Computed values

| compound | symmetry | case | functional | remark | result |
|---|---|---|---|---|---|
| rock salt tin selenide | Fm-3m, cubic | +2% (001) biaxial strain, out-of-plane dimension fixed | r2SCAN meta-GGA | - | strain energy 9.223 meV atom⁻¹; average in-plane normal stress (+ tensile, − compressive) 2.648 GPa |
| Gd1 Na1 O2 | I41/amd, tetragonal | biaxial ε_∥ = +3%, (001) plane | PET-OMat-S (machine-learned potential) | - | strain energy 14.97 meV atom⁻¹; average in-plane normal stress (+ tensile, − compressive) 5.386 GPa |
| orthorhombic tridymite (silica) | C2221, orthorhombic | -0.75% strain applied along the [100] axis | Tersoff (force field) | - | strain energy 0.193 meV atom⁻¹; uniaxial stress (tension positive) -0.533 GPa |
| manganese(II) bromide | - | sheet, in-plane ε_xx = ε_yy = +0.5% | MACE-MPA-0 (machine-learned potential) | - | strain energy 0.303 meV atom⁻¹; mean in-plane stress (σ_xx + σ_yy)/2 (negative in compression) 0.219 N/m |
| ZnS | P3m1 | -1.2% biaxial strain in the (0001) plane | MACE-MPA-0 (machine-learned potential) | - | strain energy 2.776 meV atom⁻¹; average in-plane normal stress (+ tensile, − compressive) -1.866 GPa |
| ordered Ta0.5Nb0.5SeSI2 | - | sheet, uniaxial ΔL/L_0 = +3% along the in-plane direction orthogonal to a shortest lattice vector | PET-OMAD-S (machine-learned potential) | - | strain energy 3.872 meV atom⁻¹; in-plane uniaxial stress (+ tensile, − compressive) 0.986 N/m |
| Ba2 O6 Sn1 Ti1 | P4/mmm, tetragonal | -3% (110) biaxial strain, out-of-plane dimension fixed | rigid-ion Morse (force field) | - | strain energy 31.70 meV atom⁻¹; average in-plane normal stress (+ tensile, − compressive) -13.57 GPa |
| β-silver telluride | P21/c, monoclinic | biaxial ε_∥ = +1.5%, (001) plane | PET-OMat-S (machine-learned potential) | - | strain energy 2.169 meV atom⁻¹; average in-plane normal stress (+ tensile, − compressive) 0.976 GPa |
| Sb2S3 | C2/m | +1.5% biaxial strain in the (001) plane | r²SCAN+D3(BJ) | - | strain energy 2.370 meV atom⁻¹; average in-plane normal stress (+ tensile, − compressive) 0.959 GPa |
| In4Se3S | Pm-3m | +3% uniaxial strain along [111] | PET-OMat-S (machine-learned potential) | - | strain energy 3.145 meV atom⁻¹; uniaxial stress (tension positive) 1.334 GPa |
| ordered Ta0.25Nb0.75P | C2, monoclinic | -1% strain applied along the [100] axis | DFT (PBEsol) | - | strain energy 1.907 meV atom⁻¹; uniaxial stress (tension positive) -3.904 GPa |
| In1 O6 Sc3 | R3, rhombohedral | -2.4% strain applied along the [0001] axis | MACE-MPA-0 (machine-learned potential) | - | strain energy 4.319 meV atom⁻¹; uniaxial stress (tension positive) -4.598 GPa |
| C1 Ge2 Sn1 Zr2 | I-4m2, tetragonal | biaxial ε_∥ = -1.5%, (001) plane | LAK | doubtful | strain energy 2.749 meV atom⁻¹ |
| 2H-molybdenum ditelluride | P63/mmc, hexagonal | +1.5% strain applied along the [11-20] axis | rev-vdW-DF2 | - | strain energy 1.879 meV atom⁻¹; uniaxial stress (tension positive) 1.576 GPa |
| Ga1 In1 Se3 | - | sheet, uniaxial ΔL/L_0 = -2% along the in-plane direction orthogonal to a shortest lattice vector | PET-MAD-S 1.6 (machine-learned potential) | - | strain energy 2.422 meV atom⁻¹; in-plane uniaxial stress (+ tensile, − compressive) -1.481 N/m |
| Al3 Co1 | Pm-3m, cubic | +1.5% strain applied along the [111] axis | MEAM (force field) | - | strain energy 1.647 meV atom⁻¹; uniaxial stress (tension positive) 2.547 GPa |
| La2 O5 Re1 | I4/m, tetragonal | -1% strain applied along the [110] axis | DFT (PBEsol) | - | strain energy 0.758 meV atom⁻¹; uniaxial stress (tension positive) -1.474 GPa |
| pyrochlore Sb2Pb2O7 | - | -2% strain applied along the [110] axis | PET-OMAD-S (machine-learned potential) | - | strain energy 3.136 meV atom⁻¹; uniaxial stress (tension positive) -3.611 GPa |
| GaAlN2 | P3m1 | +1.5% biaxial strain in the (10-10) plane | DFT-LDA | - | strain energy 6.135 meV atom⁻¹; average in-plane normal stress (+ tensile, − compressive) 6.017 GPa |
| selenium | P3121, trigonal | +2% (0001) biaxial strain, out-of-plane dimension fixed | PBE+D3(BJ) | - | strain energy 2.245 meV atom⁻¹; average in-plane normal stress (+ tensile, − compressive) 0.784 GPa |
| S1 Sb6 Te8 | - | sheet, in-plane ε_xx = ε_yy = +2.4% | MACE-MPA-0 (machine-learned potential) | - | strain energy 7.007 meV atom⁻¹; mean in-plane stress (σ_xx + σ_yy)/2 (negative in compression) 1.388 N/m |
| Ag5 Cu1 In2 | Pmm2, orthorhombic | [100]–[001] shear strain: +3.6% | SevenNet-0 (machine-learned potential) | - | strain energy 0.730 meV atom⁻¹; shear stress component 0.363 GPa |
| CdPbSSe | R3m | -2% biaxial strain in the (10-10) plane | DFT (PBEsol) | - | strain energy 6.213 meV atom⁻¹; average in-plane normal stress (+ tensile, − compressive) -2.015 GPa |
| Hf1 Pt1 Si2 | Pmn21, orthorhombic | biaxial ε_∥ = -1.2%, (001) plane | PET-OMAD-S (machine-learned potential) | - | strain energy 3.848 meV atom⁻¹; average in-plane normal stress (+ tensile, − compressive) -3.369 GPa |
| Ge4 Ta1 Ti1 | F222, orthorhombic | +1% (100) biaxial strain, out-of-plane dimension fixed | MACE-MPA-0 (machine-learned potential) | - | strain energy 4.179 meV atom⁻¹; average in-plane normal stress (+ tensile, − compressive) 4.050 GPa |
| NiAgAl2 | R3m | +3% biaxial strain in the (0001) plane, other dimensions held | PW91 | doubtful | strain energy 18.84 meV atom⁻¹ |
| ordered Mg0.5Zn0.5SiO3 | R3, rhombohedral | biaxial ε_∥ = +0.5%, (10-10) plane | MACE-MPA-0 (machine-learned potential) | - | strain energy 0.478 meV atom⁻¹; average in-plane normal stress (+ tensile, − compressive) 1.664 GPa |
| Rh2O3(II)-type indium oxide | - | biaxial ε_∥ = -1.5%, (100) plane | PET-MAD-S 1.6 (machine-learned potential) | - | strain energy 4.846 meV atom⁻¹; average in-plane normal stress (+ tensile, − compressive) -4.203 GPa |
| hexagonal boron nitride | - | -3% (0001) biaxial strain, out-of-plane dimension fixed | rev-vdW-DF2 | - | strain energy 58.97 meV atom⁻¹; average in-plane normal stress (+ tensile, − compressive) -37.34 GPa |
| ordered PbSe0.4Te0.6 | C2/m, monoclinic | biaxial ε_∥ = +0.5%, (001) plane | DFT-LDA | - | strain energy 0.515 meV atom⁻¹; average in-plane normal stress (+ tensile, − compressive) 0.543 GPa |
| ruthenium ditelluride | Pa-3, cubic | biaxial ε_∥ = +2%, (001) plane | r2SCAN meta-GGA | - | strain energy 15.46 meV atom⁻¹; average in-plane normal stress (+ tensile, − compressive) 5.324 GPa |
| A-type Lu2O3 | P-3m1 | +0.75% biaxial strain in the (0001) plane | PBE+D3 | - | strain energy 1.273 meV atom⁻¹; average in-plane normal stress (+ tensile, − compressive) 2.100 GPa |